Simulation summary

clean Si(001)-2×1 with +3.0% in-plane biaxial strain, reaction Bi (adatom) + Si (top layer) → Bi (top layer) + Si (adatom) (incorporation of an adatom), 2.51 nm² surface cell by r2SCAN+rVV10 (remark: a bare dimer is flat rather than buckled in some state; on this stretched face a flat dimer may be lower) → mean adatom–host bond distance for bismuth 2.67 Å, average Bi–substrate bond length for Bi incorporated in the top layer 2.73 Å